Simulation summary

[DFT-r2SCAN] orthorhombic Rb2Au2Cd (space group Immm): formation energy from the elements = -0.27 eV/atom
[r2SCAN, for the best-conducting or the mean polarisation] YMgNi (space group Cmcm): energy ħω_pl of the lowest plasma resonance (highest-conductivity or mean polarisation) = 12.24 eV
[an independent-particle absorption spectrum (r2SCAN+rVV10, shifted to HSE06's gap)] monoclinic TaNbO2Cl4 (space group C2), gap: HSE06, wavelength: 378, thickness: 500: calculated absorption onset relative to the band gap = 0.33 eV, real part of the complex refractive index at 378 nm = 2.87, double refraction for 378 nm light = 1.463
[r2SCAN+rVV10] hexagonal HgIn2Se2 (space group P-6m2): formation energy from the elements = -0.47 eV/atom
[DFT-r2SCAN] K2Na2BeP2 (space group R-3m): formation energy from the elements = -0.49 eV/atom
[linear response in PBEsol] tetragonal CuAl4 (space group P4/mcc): λ = 0.68
[DFT-r2SCAN] D024 TiPt3 (space group P63/mmc): crystallographic density D_x = 17.44 g/cm^3, decomposition energy ΔE_d (compound minus competing phases) = -65 meV/atom, E_coh per atom = 6.35 eV/atom, D(E_F) = 0.24 per eV per atom
[r2SCAN+rVV10] monoclinic Hg3SO4 (space group C2): formation energy from the elements = -0.90 eV/atom